Formula & Symmetry & System & Theory & Remark & Isotropic component of the ⁹¹Zr hyperfine tensor [MHz] \\
\hline
monoclinic ZrO2 & P21/c & F on O's site next to F on O's site, charge +1, spin 1/2, on the O site with 3 Zr at a mean 2.09 Å and the O site with 3 Zr at a mean 2.09 Å, about C1 symmetry, nucleus: Zr with 5 O at 2.11 to 2.20 Å and 2 F at 2.21 Å, with the most spin & HSE06 hybrid DFT & hardly checked against measurements for such a metal; much of the isotropic part may be the PAW potential's error; the isotropic part is numerically unsure by about 3 MHz; the orbital term is left out, and may be large; the isotropic part lacks core polarization & 86.8 \\